Simulation summary

According to PBE0-D3(BJ), gaseous ScCp2(NHtBu) has a shortest Sc-C distance (centre to ligand) of 2.468 Å, a longest Sc-C distance (centre to ligand) of 2.501 Å, a Sc-N distance (centre to ligand) of 2.011 Å, an intrinsic atomic orbital charge on the central Sc of 1.28 e and a Bader charge on the central Sc of 1.86 e. At the ωB97X-D3(BJ) level, gaseous ScCp3 (name: tris(cyclopentadienyl)scandium) shows a shortest Sc-C distance (center to ligand) of 2.515 Å, a longest Sc-C distance (center to ligand) of 2.623 Å and a Cp-Sc-Cp angle of 120 degrees. According to PBE0-D3(BJ), gaseous Sc(dmp)3 (dmp: 3-dimethylaminopropyl) has a shortest Sc-C distance (centre to ligand) of 2.268 Å, a longest Sc-C distance (centre to ligand) of 2.291 Å, a shortest Sc-N distance (centre to ligand) of 2.451 Å, a longest Sc-N distance (centre to ligand) of 2.678 Å, an intrinsic atomic orbital charge on the central Sc of 1.33 e and a Bader charge on the central Sc of 1.95 e. At the PBE0-D3(BJ) level, gaseous ScCp2(NEt2) shows a shortest Sc-C distance (centre to ligand) of 2.471 Å, a longest Sc-C distance (centre to ligand) of 2.519 Å, a Sc-N distance (centre to ligand) of 2.048 Å, an intrinsic atomic orbital charge on the central Sc of 1.29 e and a Bader charge on the central Sc of 1.85 e. According to PBE0-D3(BJ), gaseous ScCp2H has a shortest Sc-C distance (centre to ligand) of 2.450 Å, a longest Sc-C distance (centre to ligand) of 2.459 Å, a Sc-H distance (centre to ligand) of 1.828 Å, an intrinsic atomic orbital charge on the central Sc of 1.23 e and a Bader charge on the central Sc of 1.80 e. According to ωB97X-D3(BJ), gaseous ScCp2⁻ (triplet, anion of: bis(cyclopentadienyl)scandium) (remark: a ground state's spin is unsure; more diffuse functions might bind the anion more; the ion is at best metastable) has a shortest Sc-C distance (center to ligand) of 2.450 Å, a longest Sc-C distance (center to ligand) of 2.528 Å and a Cp-Sc-Cp angle of 141 degrees.